We ran DFT-r2SCAN on a neutral O vacancy in Rb2Mo3O10 [C2/c] and found that its change in net spin moment caused by a single vacancy is 2 Bohr magnetons.
We ran DFT-r2SCAN on a neutral N vacancy in Mg4TiN4 [P-1] and found that its change in net spin moment caused by a single vacancy is 1 Bohr magnetons.
When a neutral sulfur vacancy defect (Vac_S) in Ge5Se4S [C2/m, #12] is calculated with DFT-r2SCAN, the change in net spin moment caused by a single vacancy is 0.00 Bohr magnetons.
We ran r2SCAN+rVV10 on a neutral Ag vacancy in AgSbTe [C2/m] and found that its change in net spin moment caused by a single vacancy is 0.00 Bohr magnetons.
When a neutral Cu vacancy in LiCu6Au12 [R-3] is calculated with DFT-r2SCAN, the change in net spin moment caused by a single vacancy is 0.00 Bohr magnetons.
When a neutral indium vacancy defect (Vac_In) in CdInAsS [R3m, #160] is calculated with DFT-r2SCAN, the change in net spin moment caused by a single vacancy is 0.00 Bohr magnetons.
When a neutral oxygen vacancy defect (Vac_O) in Ca2TiWO6 [P2_1/c, #14] is calculated with DFT-r2SCAN, the change in net spin moment caused by a single vacancy is 1.4 Bohr magnetons.
When a neutral lanthanum vacancy defect (Vac_La) in BaLaMgRuO6 [I-4, #82] is calculated with DFT-r2SCAN, the change in net spin moment caused by a single vacancy is 0.52 Bohr magnetons.
We ran DFT-r2SCAN on a neutral Zn vacancy in Rh4ZnAl3 [Pmmm] and found that its change in net spin moment caused by a single vacancy is 0.00 Bohr magnetons.
When a neutral selenium vacancy defect (Vac_Se) in Sc2SiSe [R-3m, #166] is calculated with r2SCAN+rVV10, the change in net spin moment caused by a single vacancy is 1.05 Bohr magnetons.
We ran DFT-r2SCAN on a neutral Al vacancy in La2Ag5Al5 [Pmmm] and found that its change in net spin moment caused by a single vacancy is 0.00 Bohr magnetons.
When a neutral barium vacancy defect (Vac_Ba) in Ba3SrAg4 [Pm, #6] is calculated with DFT-r2SCAN, the change in net spin moment caused by a single vacancy is 0.00 Bohr magnetons.
We ran DFT-r2SCAN on a neutral beryllium vacancy defect (Vac_Be) in BeGeN2 [Pca2_1, #29] and found that its change in net spin moment caused by a single vacancy is 2 Bohr magnetons.
We ran DFT-r2SCAN on a neutral oxygen vacancy defect (Vac_O) in Ca2Ir2O7 [Fd-3m, #227] and found that its change in net spin moment caused by a single vacancy is -3.01 Bohr magnetons.
We ran DFT-r2SCAN on a neutral nitrogen vacancy defect (Vac_N) in Sc3Ti5N8 [R-3m, #166] and found that its change in net spin moment caused by a single vacancy is 0.00 Bohr magnetons.
When a neutral manganese vacancy defect (Vac_Mn) in spinel zinc manganite is calculated with r2SCAN+U, the change in net spin moment caused by a single vacancy is 5 Bohr magnetons.